First-principles data

With PET-OMat-S (machine-learned potential), we obtain for AlInGa₂Sb₄ in P4̄m2 (2/2 superlattice) a formation energy of -0.12 eV per atom. With DFT-LDA, we obtain for TaWCN in P3m1 (4/4 superlattice) a formation energy of -0.19 eV per atom. Calculations on SnGe₃TeSe₂S in Pm (2/2 superlattice) with SCAN (remark: doubtful: it includes the strain energy of another functional's geometry) yield a formation energy of -0.17 eV per atom. Calculations on LaPtSi in I41md with PET-OMat-S (machine-learned potential) yield a formation energy of -1.15 eV per atom. Calculations on TiSeTe in P3m1 with PET-MAD-S 1.6 (machine-learned potential) yield a formation energy of -1.08 eV per atom. With PBE+D3(BJ), we obtain for MgCdZn₂Te₄ in P3m1 (1/1 superlattice) (remark: doubtful: it includes the strain energy of another functional's geometry) a formation energy of -0.45 eV per atom. With PBE+D3(BJ), we obtain for Rb2Li2SeS in Pmm2 (3 + 3 superlattice) (remark: doubtful: it includes the strain energy of another functional's geometry) a formation energy of -1.28 eV per atom. With MACE-MPA-0 (machine-learned potential), we obtain for FePtNi₂ in Pmm2 a formation energy of -0.15 eV per atom. With PET-MAD-S 1.6+D3(BJ) (machine-learned potential), we obtain for ordered InP₀.₅Sb₀.₅ in P4̄m2 a formation energy of -0.23 eV per atom. Calculations on ordered RuGe₀.₅Si₀.₅ in P2₁ with r2SCAN meta-GGA (remark: doubtful: it includes the strain energy of another functional's geometry) yield a formation energy of -0.45 eV per atom. With PW91, we obtain for SiMoN2 in P63/mmc (remark: doubtful: it includes the strain energy of another functional's geometry) a formation energy of -0.18 eV per atom. Calculations on InZnSiN₃ in Cc with DFT (PBE) (remark: doubtful: it includes the strain energy of another functional's geometry) yield a formation energy of -0.45 eV per atom. Calculations on MoWSi₂C₄ in P3m1 (1/1 superlattice) with r2SCAN meta-GGA (remark: doubtful: it includes the strain energy of another functional's geometry) yield a formation energy of 0.24 eV per atom. Calculations on TaNbPSbS₂ in Pm (2/2 superlattice) with PET-OMAD-S (machine-learned potential) yield a formation energy of -0.75 eV per atom. Calculations on InAlPSb in P3m1 with DFT (PBEsol) (remark: doubtful: it includes the strain energy of another functional's geometry) yield a formation energy of -0.11 eV per atom. With DFT (PBEsol), we obtain for Ga₃AlN₂Sb₂ in Cm a formation energy of -0.16 eV per atom. With DFT (PBEsol), we obtain for In₂NSb in P4̄m2 a formation energy of 0.25 eV per atom. Calculations on TaWMo₂P₄ in Pmm2 with r2SCAN meta-GGA yield a formation energy of -0.69 eV per atom. With r2SCAN+D3(BJ)-ATM, we obtain for KLiTaNbO₆ in R3 (2/2 superlattice) a formation energy of -2.82 eV per atom. With WC, we obtain for tetragonal BaNi2As2 in I4/mmm (remark: doubtful: it includes the strain energy of another functional's geometry) a formation energy of -0.66 eV per atom. With MS2, we obtain for an atomically thin sheet of CoTe₂ (remark: doubtful: it includes the strain energy of another functional's geometry) a formation energy of -0.27 eV per atom. Calculations on AuAgSn₂ in Pmma with DFT (PBE) (remark: doubtful: it includes the strain energy of another functional's geometry) yield a formation energy of -0.06 eV per atom. Calculations on Sn2Pb2Se2TeS in P4/mmm (1 + 1 superlattice) with DFT (PBE) yield a formation energy of -0.42 eV per atom. Calculations on WMoSe₂S₂ in P3m1 (4/4 superlattice) with optB86b-vdW (remark: doubtful: it includes the strain energy of another functional's geometry) yield a formation energy of -0.81 eV per atom. With PBE+D3, we obtain for KNaLi₂Cl₂I₂ in R3m (2/2 superlattice) a formation energy of -1.80 eV per atom. With DFT (PBE), we obtain for Mg2ZnCdTe4 in P-4m2 (1 + 1 superlattice) a formation energy of -0.65 eV per atom. With PET-OMAD-S (machine-learned potential), we obtain for Pd₂AsPBr₂ in P2₁ (remark: doubtful: it relaxed to a cell whose proportions differ from the given one's by over 8%) a formation energy of -0.22 eV per atom. With DFT (PBEsol), we obtain for TiSiC₂ in P6₃mc a formation energy of -0.07 eV per atom. Calculations on MoSTe in R3m with PBE+D3(BJ) yield a formation energy of -0.59 eV per atom. With PBEsol+D3(BJ), we obtain for InGaSb2 in P3m1 (4 + 4 superlattice) (remark: doubtful: it includes the strain energy of another functional's geometry) a formation energy of 0.00 eV per atom. With PET-MAD-S 1.6 (machine-learned potential), we obtain for Ta₂SnSiC₄ in P3m1 (3/3 superlattice) a formation energy of 0.19 eV per atom. Calculations on Nb₄AlGaC₂ in P3̄m1 (2/2 superlattice) with PET-OMat-S (machine-learned potential) yield a formation energy of -0.54 eV per atom.